We ran DFT (PBEsol) on the band of the O-H stretch of OH bonded to Sn (3 modes per cell) at the reacting site before the step Sn-O-H* + HfCl4 → Sn-O-HfCl3* + HCl (earlier: SnCl4 binds at O-H and loses Cl as HCl, then H2O replaces the grafted group's Cl with OH, releasing HCl (three times)) on SiO₂(101) (α-cristobalite, 4.9 single silanols/nm²) (computational cell 1.6 nm² in area) (remark: such values missed their lab check in r2SCAN+rVV10) and found that its harmonic wavenumber (intensity-weighted mean) is 3677 cm-1.